HSE06 gives a Mg-for-Hf substitution in hafnium germanide Hf2Ge (I4/mcm, No. 140) (substituted fraction x = 1/16) a substitution energy of 1.99 eV.
HSEsol predicts that the (100) facet of In3P2As (C2, No. 5) (6.3 Å thin film) has a calculated minimum direct energy gap of 1.246 eV.
r2SCAN predicts that OsTlOCl4 (C2/m) has a calculated band gap of 0.00 eV.
r2SCAN gives the (100) surface of Cd5SSe4 (Immm) (3.9 Å film) an ionization energy of 5.78 eV.
HSE06 predicts that a C-for-B substitution in magnesium boride Mg2B (C2/m, No. 12) (substituted fraction x = 1/18) has a N(E) within ~0.4 eV of EF of 0.254 states/eV per atom.
r2SCAN predicts that a (110)-cut slab of Ta-Au-Ag compound TaAuAg (t ≈ 8 Å, outermost Ag atoms replaced with Cd) has a N(E) within ~0.2 eV of EF of 0.427 states/eV per atom.
WC gives the gold tin antimonide AuSn3Sb (P21/c, No. 14) (remark: doubtful: it includes the strain energy of another functional's geometry) an E_form of 0.01 eV atom⁻¹.
r2SCAN+SOC predicts that the (11-20) facet of hafnium titanium phosphide Hf3TiP4 (P3m1, No. 156) (5.4 Å thin film) has a N(E) within ~0.2 eV of EF of 0.416 states/eV per atom.
r2SCAN gives an I-for-Se substitution (next to 1 Ca and 3 Mo) in Chevrel phase CaMo6Se8 (substituted fraction x = 1/16) a N(E) within ~0.4 eV of EF of 0.360 states/eV per atom.
PBEsol gives a neutral S interstitial in CdZnS2 (F-43m) (32-atom cell, from the pure elements) a formation energy of 1.65 eV.
LDA gives the Nb-Rh compound Nb3Rh (Fm-3m, No. 225) (remark: doubtful: it includes the strain energy of another functional's geometry) an E_form of -0.21 eV atom⁻¹.
PBEsol predicts that Ag3Zn3Al2 (C2/m) has a bulk modulus of 96 GPa.
vdW-DF-C09 predicts that the (001) facet of Cs2Po5 (C2/m, No. 12) (10.6 Å thin film) (remark: doubtful: it includes the strain energy of another functional's geometry) has an E_surf of 0.31 J m⁻².
rVV10 predicts that D022 niobium trialuminide has a N(E) within ~0.4 eV of EF of 0.171 states/eV per atom.
r2SCAN predicts that MgZn3O4 (Pmc21) has a lattice constant a of 3.250 Å, a b of 11.22 Å and a unit-cell parameter c of 5.182 Å.
PBEsol gives Li6Ac2AsP3 (Cm, No. 8) a harmonic mean of the directional hole effective masses of 0.389 mₑ, an isotropic shear modulus μ (Hill approximation) of 41.71 GPa, a Hill-averaged Young's modulus of 99.91 GPa, an ω_max(Γ) of the simulation cell of 429.0 1/cm, an energy relative to the composition-weighted average of Li3AcP2 and Li3AcAs2 in their P-3m1 forms of 2.032 meV atom⁻¹ and an isotropic Poisson ratio (VRH) of 0.198.
PET-MAD-S 1.6 (machine-learned potential) predicts that SrPb2Te3 (Immm) has a bulk modulus of 39 GPa.
r2SCAN+D3(BJ) predicts that a neutral W-on-Y antisite in lithium yttrium tungstate (P2/c, No. 13) (periodic cell with 48 atoms) (remark: doubtful: differences from other cells or methods may come from unequal k-meshes, smearings or other settings) has a highest spin moment of any atom of 1.356 μ_B.
r2SCAN gives Ga substituting for Zn in PdZnF6 (R-3) (1 in 4) a lattice constant a of 4.961 Å, a unit-cell parameter c of 13.63 Å, a mean dopant–neighbour distance over the 6 closest atoms of 1.899 Å and a change in average atomic volume of 0.185 %.
PET-OMat-S (machine-learned potential) predicts that a neutral missing Zn atom (8-fold site) in palladium zinc tin germanide Pd4Zn2SnGe (P4/mmm, No. 123) (relative to the pure elements, supercell of 32 atoms) has a formation energy of 0.86 eV.
LDA predicts that KAgRuCl6 (P312) has a calculated largest energy gap near the Fermi level of 1.410 eV and a calculated ε(lowest unoccupied) − ε(highest occupied) of 0.039 eV.
LDA predicts that the (11-20) facet of strontium palladium copper arsenide Sr2PdCuAs2 (P-6m2, No. 187) (8.4 Å thin film) has a N(E) within ~0.2 eV of EF of 0.589 states/eV per atom.
HSE06 predicts that a neutral S vacancy (site 8 of 8) in a sheet of HfZr2TiS8 (36-atom cell) has a calculated largest energy gap near the Fermi level of 0.996 eV, a calculated ε(lowest unoccupied) − ε(highest occupied) of 0.865 eV, a total spin magnetic moment of the cell of 2 μ_B and a highest spin moment of any atom of 0.748 μ_B.
r2SCAN gives the (110) surface of Ta2WMo3N4 (P4mm) (4.2 Å film) an E_surf of 2.19 J m⁻².
PBEsol gives a substitutional Co atom in fcc iron (3.7% Co-doped) a N(E) within ~0.4 eV of EF of 1.582 states/eV per atom, a spin polarisation near the Fermi level of 0.85 %, a total spin magnetic moment of the cell of 0.449 μ_B and a highest spin moment of any atom of 0.543 μ_B.
r2SCAN predicts that Zn substituting for Al in In3Ga2Al2As7 (I-4m2) (1 in 4) has a lattice constant a of 4.130 Å, a unit-cell parameter c of 41.18 Å, a mean dopant–neighbour distance over the 4 closest atoms of 2.460 Å and a change in average atomic volume of -0.205 %.
LDA predicts that an As-for-S substitution (next to 1 Ag, 2 Cr and 1 Ti) in silver chromium titanium sulfide AgCrTiS4 (I212121, No. 24) (substituted fraction x = 1/16) has a calculated ε(lowest unoccupied) − ε(highest occupied) of 0.000 eV.
PBEsol predicts that Y substituting for La in LaAl4 (Immm) (1 in 5) has a lattice constant a of 4.260 Å, a b of 4.261 Å, a unit-cell parameter c of 11.30 Å, a mean dopant–neighbour distance over the 16 closest atoms of 3.396 Å and a change in average atomic volume of -1.204 %.
r2SCAN+D3(BJ)-ATM gives the (010) facet of vanadium titanium oxide V2Ti2O7 (C2/m, No. 12) (8.6 Å thin film) a total magnetic moment per atom of 0.36 μB per atom.
WC predicts that the scandium gallium oxide Sc6Ga2O (Fm-3m, No. 225) has a cell volume per atom of 18.0 Å³ per atom.
PET-OMAD-S (machine-learned potential) predicts that a Zn-for-Al substitution (14-fold site) in Ir-Cu-Al compound IrCuAl2 (Cmme, No. 67) (substituted fraction x = 1/24) has a substitution energy of 0.76 eV.
HSE06 gives the (11-20) facet of corundum-type vanadium(III) oxide (4.8 Å thin film) (remark: doubtful) a conduction band minimum below the vacuum level of 4.34 eV.